DFT results

We ran DFT-HSE06 on Fe2PtPd in P4/mmm and found that its polycrystalline transverse sound velocity is 2.445 km s⁻¹ and its θ_D from elastic constants is 336.6 K.
When MgCdSi2SbAs3 in P1 is calculated with Hartree-Fock, the polycrystalline transverse sound velocity is 3.087 km s⁻¹ and the θ_D from elastic constants is 342.6 K.
When Al5NP3As in Imm2 is calculated with DFT-PBEsol, the polycrystalline transverse sound velocity is 4.105 km s⁻¹ and the θ_D from elastic constants is 516.9 K.
When Hf2SiGeO8 in I-4m2 is calculated with DFT-r2SCAN, the polycrystalline transverse sound velocity is 3.822 km s⁻¹ and the θ_D from elastic constants is 569.8 K.
When Sr4Te3S in Pm-3m is calculated with PET-OMat-S+D3(BJ) (machine-learned potential), the polycrystalline transverse sound velocity is 2.273 km s⁻¹ and the θ_D from elastic constants is 231.1 K.
We ran DFT-PBEsol on PbCoCu2O4 in P4/mmm and found that its polycrystalline transverse sound velocity is 1.991 km s⁻¹ and its θ_D from elastic constants is 282.5 K.
We ran EAM (force field) on Fe6Co2NiPd3 in C2/m and found that its polycrystalline transverse sound velocity is 2.303 km s⁻¹ and its θ_D from elastic constants is 332.3 K.
When Y6Ru4AgAu in I4/mmm is calculated with PET-OMAD-S (machine-learned potential), the polycrystalline transverse sound velocity is 2.083 km s⁻¹ and the θ_D from elastic constants is 255.6 K.
When CrNb2CN2 in Immm is calculated with DFT-PBEsol, the polycrystalline transverse sound velocity is 4.618 km s⁻¹ and the θ_D from elastic constants is 708.1 K.
We ran DFT-r2SCAN on Nb2CoPd3 in C2 and found that its polycrystalline transverse sound velocity is 2.490 km s⁻¹ and its θ_D from elastic constants is 339.0 K.
We ran HSE06+D3(BJ) on NbVO5 in Pmn2_1 and found that its polycrystalline transverse sound velocity is 3.369 km s⁻¹ and its θ_D from elastic constants is 480.6 K.
When LiAg2NbSe2S2 in P2 is calculated with PET-OMat-S (machine-learned potential), the polycrystalline transverse sound velocity is 1.702 km s⁻¹ and the θ_D from elastic constants is 182.9 K.